compound, space group, system, functional, IP [eV]
tetragonal ordered MgSe₀.₅S₀.₅, P-4m2, (1 1 2) slab, r²SCAN, 6.45